Simulation summary

| compound | system | functional | bond order (Wiberg) of the Si–Si linkage to the departing fragment | intrinsic atomic orbital partial charge on the central silicon atom [e] | q<sub>IAO</sub>(leaving Si) [e] | Wiberg bond index (WBI) for the incipient Si–O bond |
|---|---|---|---|---|---|---|
| the transition state in the aqueous cleavage of the Si-Si bond of Si(SiH3)2(OH)-SiH3 (a cluster model of silicon) by water (helped by H3PO4) | 3 further explicit waters, etchant at 1 mol/L, direct path with no adduct; at this point: Si-O forms, Si-Si breaks and 3 H transfers | ωB97M-V/SMD//B3LYP-D4 | 0.09 | 1.01 | -0.23 | 0.67 |